Computed values

crystal, symmetry, case, expt., method, remark, result
tetragonal Sr2CuZnO4, "P4/mmm, No. 123", under biaxial strain of +1% in the (001) plane, -, CHGNet 0.3.0 (machine-learned potential), -, volume 16.3 Å³ per atom
trigonal Al3As2Sb, "P3m1, No. 156", -, -, SCAN, doubtful: it includes the strain energy of another functional's geometry, formation energy -0.43 eV per atom
monoclinic Ba2N2I, "C2/c, No. 15", lattice parameters set to Ba2N2Br values, -, BEEF-vdW, -, density of states within about 0.2 eV of the Fermi level 0.466 states/eV per atom
zinc blende GaN, "F-43m, No. 216", -, "band gap = 3.3 eV (zincblende, 0 K)", HSE06, -, computed band gap 2.99 eV
tetragonal Al3P2As, "I-4m2, No. 119", under biaxial strain of +1% in the (110) plane, -, LDA, -, volume 21.0 Å³ per atom
HfAlC2, P4/mmm, -2.4% uniaxial strain along [001], -, PBEsol, without LO-TO splitting, highest zone-center phonon 717 cm⁻¹
Rb2AsPS4, P1, -, -, MS2, doubtful, hole mass (harmonic mean over directions) 2.200 m_e
trigonal ZrHf2S2Se4, "P-3m1, No. 164", -, -, LDA (VWN), -, computed smallest direct gap 1.034 eV